Calculated properties

Within DFT-r2SCAN, the (021) WNi3 surface (Pmmn) (spin-unpolarized) is found to have a work function of 4.99 eV.
The (210) surface of Zr4NbGa3 (I4/mcm) was studied in DFT-r2SCAN, where its work function equals 4.01 eV.
the (101) ZrCuSi surface (Pnma) was studied in DFT-r2SCAN, where its work function equals 3.47 eV.
The (114) surface of Ti4NbIn3 (I4/mmm) was studied in DFT-r2SCAN, where its work function equals 4.49 eV.
The (10-12) surface of TiS (P63/mmc) was studied in DFT-PBEsol, where its work function equals 3.62 eV.
the (131) scandium digermanide surface (Cmcm) was studied in DFT-PBEsol, where its work function equals 4.03 eV.
the (211) ZrCoNi surface (Imma) was studied in DFT-r2SCAN, where its work function equals 4.02 eV.
the (210) ErPd2Ge surface (Pnma) was studied in DFT-r2SCAN, where its work function equals 3.94 eV.
the (011) Zr3InC surface (Cmcm) was studied in DFT-r2SCAN, where its work function equals 3.61 eV.
the (210) rhodium monoarsenide surface (Pnma) was studied in r2SCAN+rVV10, where its work function equals 5.05 eV.
The (201) surface of Zr2WSi2 (P4/mbm) was studied in DFT-r2SCAN, where its work function equals 4.31 eV.
the (114) Nd3Ag4Sn4 surface (Immm) was studied in DFT-r2SCAN, where its work function equals 3.95 eV.
The (10-10) surface of Tc3Co (P63/mmc) was studied in DFT-r2SCAN, where its work function equals 4.68 eV.
the (11-3) Zr2Ta3Ge4 surface (P21/c) was studied in DFT-r2SCAN, where its work function equals 3.69 eV.
the (114) CoPt2 surface (I41/amd) was studied in DFT-r2SCAN, where its work function equals 5.10 eV.
the (100) LiGe2Te3 surface (Pnma) was studied in r2SCAN+rVV10, where its work function equals 4.88 eV.